Crystal & System & Functional & Remark & Shortest bond length Al-C [Å] & Longest bond length Al-C [Å] & Shortest bond length Al-O (to the surface) [Å] & Longest bond length Al-O (to the surface) [Å] & Height above the adsorbate-free surface's top heavy atom [Å] \\
\hline
non-crystalline SiO2 carrying 4.1 OH per nm² of surface & Al atom (in C2H6Al; bonded to 2 C, and to 2 O of the surface) of reacted AlMe3 (split into C2H6Al (on O) and CH3 (on Si)), surface concentration Γ = 0.69 nm⁻² & r2SCAN+rVV10 & one small patch, and a learned potential made the glass; the surface is metastable, as it has a lower form; other products may be lower & 1.96 & 1.97 & 1.75 & 2.04 & -0.4 \\